Simulation summary

Formula & Space group & Functional & Remark & Magnetization M [μB per atom] \\
\hline
GdMnAu2 & R-3m & r2SCAN & - & 0.78 \\
WRh$_3$ & No. 194 & PBE & - & 0.00 \\
KPdTe & No. 51 & r2SCAN+rVV10 & - & 0.00 \\
Na$_6$Sn$_2$Se$_7$ & No. 15 & r2SCAN+rVV10 & - & 0.00 \\
TlAl$_3$Te$_6$ & No. 6 & r2SCAN & - & 0.00 \\
TiIrP & No. 216 & r2SCAN & - & 0.00 \\
CeGdSc₂O₆ & P2₁/m & r2SCAN+U & the magnetic order is undecided & 0.00 \\
YB$_3$C$_3$ & No. 51 & PBE & - & 0.00 \\